Formula  Space group  System  expt.  Theory  Result
lead bismuth oxide (PbBi2O4)  #63  -  -  r2SCAN+rVV10  density 9.40 g/cm³; decomposition energy ΔEd (compound minus competing phases) 64 meV per atom; cohesion energy 4.06 eV/atom
RhEuGeH  #129  -  -  DFT-r2SCAN  density 8.13 g/cm³; decomposition energy ΔEd (compound minus competing phases) -17 meV per atom; cohesion energy 4.29 eV/atom; N(EF) 0.70 per eV per atom
Sr2TaN3  C2/c  -  -  DFT-r2SCAN  density 6.20 g/cm³; decomposition energy ΔEd (compound minus competing phases) -156 meV per atom; cohesion energy 5.68 eV/atom
sodium lithium copper telluride (Na2LiCuTe2)  #160  -  -  DFT-r2SCAN  density 4.03 g/cm³; decomposition energy ΔEd (compound minus competing phases) 124 meV per atom; cohesion energy 2.80 eV/atom
calcium tantalum nitride (CaTaN2)  #166  -  -  DFT-PBE  density 8.50 g/cm³; decomposition energy ΔEd (compound minus competing phases) 9 meV per atom; cohesion energy 6.37 eV/atom; N(EF) 0.32 per eV per atom
rubidium manganese sulfide (RbMnS2)  #15  -  -  DFT-r2SCAN  density 2.97 g/cm³; decomposition energy ΔEd (compound minus competing phases) 38 meV per atom; cohesion energy 3.62 eV/atom
BaFe2OSe2  Pmmn  -  -  DFT-r2SCAN  density 5.16 g/cm³; decomposition energy ΔEd (compound minus competing phases) 25 meV per atom; cohesion energy 4.61 eV/atom
Co3BO6  #4  spin-restricted  -  r2SCAN+U  density 5.76 g/cm³
europium niobium vanadium boride (EuNbVB6)  #183  -  -  DFT-r2SCAN  density 6.85 g/cm³; decomposition energy ΔEd (compound minus competing phases) 49 meV per atom; cohesion energy 6.24 eV/atom; N(EF) 0.30 per eV per atom
Na2S  Pnma  -  Na2S (Fm-3m): cohesive energy = 2.94 eV per atom (heats of formation); Na2S (cubic, Fm-3m): density = 1.856 g/cm³ (287 K)  DFT-r2SCAN  density 2.04 g/cm³; decomposition energy ΔEd (compound minus competing phases) 35 meV per atom; cohesion energy 2.94 eV/atom
radium strontium bismuth oxide (Ra4Sr2Bi2O11)  #5  -  -  DFT-r2SCAN  density 7.99 g/cm³; cohesion energy 4.64 eV/atom
potassium copper vanadium selenide (K2CuVSe4)  #70  spin-restricted  -  DFT-PBE  density 3.68 g/cm³; cohesion energy 3.55 eV/atom